DFT results

DFT-r2SCAN predicts that Cs$_{2}$WO$_{2}$Cl$_{4}$ (Imm2) has a shear modulus of 6 GPa and a tensile modulus of 16 GPa.

DFT-r2SCAN gives ordered ZnSe$_{0.25}$S$_{0.75}$ (I$\bar{4}$2m) a shear modulus of 34 GPa and a tensile modulus of 89 GPa.

DFT-r2SCAN predicts that GdMnNi$_{2}$Cu$_{2}$ (Cmmm) has a shear modulus of 61 GPa and a tensile modulus of 157 GPa.

r²SCAN+rVV10 gives LuSi3O (P-3m1) a shear modulus of 71 GPa and a tensile modulus of 174 GPa.

DFT-PBEsol predicts that B1 YTe has a shear modulus of 24 GPa and a tensile modulus of 64 GPa.

r²SCAN+U gives TiV2O6 (Amm2) a shear modulus of 117 GPa and a tensile modulus of 299 GPa.

DFT-r2SCAN gives YBiV2O8 (I-4) a shear modulus of 57.1 GPa and a tensile modulus of 152 GPa.

r²SCAN+rVV10 predicts that ThOTe (P4/nmm) has a shear modulus of 55 GPa and a tensile modulus of 135 GPa.

DFT-r2SCAN gives delafossite CoPdO$_{2}$ a shear modulus of 97 GPa and a tensile modulus of 255 GPa.

DFT-r2SCAN predicts that LiW2O6 (P42/mnm) has a shear modulus of 63 GPa and a tensile modulus of 163 GPa.

DFT-r2SCAN predicts that Pb2Ru2O7 (Ima2) has a shear modulus of 74 GPa and a tensile modulus of 186 GPa.

r²SCAN+U gives V3O7 (R3m) a shear modulus of 4 GPa and a tensile modulus of 11 GPa.

DFT-r2SCAN gives TiO$_{2}$ (C2/m) a shear modulus of 40 GPa and a tensile modulus of 104 GPa. In experiments on TiO2 (phase not stated), the Young's modulus is 283 GPa (298 K, isotropic average from single-crystal elastic constants). In experiments on TiO2 (rutile, P42/mnm), the shear modulus is 111 GPa.

DFT-r2SCAN gives SnBi$_{2}$Sb$_{2}$ (P$\bar{3}$m1) a shear modulus of 19 GPa and a tensile modulus of 47 GPa.

DFT-r2SCAN gives NiZnSi (P4/nmm) a shear modulus of 40 GPa and a tensile modulus of 108 GPa.

DFT-r2SCAN predicts that HfAl$_{4}$C$_{4}$ (R$\bar{3}$m) has a shear modulus of 140 GPa and a tensile modulus of 337 GPa.

r²SCAN+rVV10 gives BaPr$_{3}$Cu$_{4}$ (P$\bar{6}$m2) a shear modulus of 14 GPa and a tensile modulus of 36 GPa.

DFT-r2SCAN predicts that Sr$_{21}$La$_{6}$O$_{26}$ (I4/mmm) has a shear modulus of 57 GPa and a tensile modulus of 142 GPa.

DFT-r2SCAN gives stannite Cu$_{2}$CdSiTe$_{4}$ a shear modulus of 24 GPa and a tensile modulus of 62 GPa.

DFT-r2SCAN predicts that CoCrWO$_{6}$ (P312) has a shear modulus of 155 GPa and a tensile modulus of 391 GPa.

DFT-r2SCAN gives TlGaGeSiO$_{6}$ (I4$_{1}$/a) a shear modulus of 21 GPa and a tensile modulus of 55 GPa.

r²SCAN+rVV10 gives TlCuSe4 (P212121) a shear modulus of 10 GPa and a tensile modulus of 27 GPa.

r²SCAN+rVV10 gives Cs$_{2}$Pt$_{3}$Se$_{4}$ (Fmmm) a shear modulus of 11 GPa and a tensile modulus of 28 GPa.

DFT-r2SCAN gives Sc$_{2}$Zr$_{6}$TiC$_{9}$ (P$\bar{3}$1m) a shear modulus of 146 GPa and a tensile modulus of 356 GPa.